InGaAlP<sub>3</sub> (space group Imm2, no. 44) was studied in PET-MAD-S 1.6 (machine-learned potential) (remark: without LO-TO splitting), where its highest Γ-point phonon frequency equals 428 1/cm.
A (100)-oriented film of In<sub>2</sub>AlN<sub>3</sub> (about 10 Å thick (on the ordered crystal's own axes)) was studied in WC, where its conduction band minimum below the vacuum level equals 4.32 eV.
Mn substituting for Ga (site 2 of 2) in YGa2N3 (space group P3m1) (1 in 8) was studied in WC, where its total spin magnetic moment of the cell equals 4 μ_B and its largest on-site spin moment equals 3.584 μ_B.
An atomically thin sheet of brucite MgH<sub>2</sub>O<sub>2</sub> (1 layer) was studied in optB86b-vdW, where its conduction band minimum below the vacuum level equals 1.68 eV.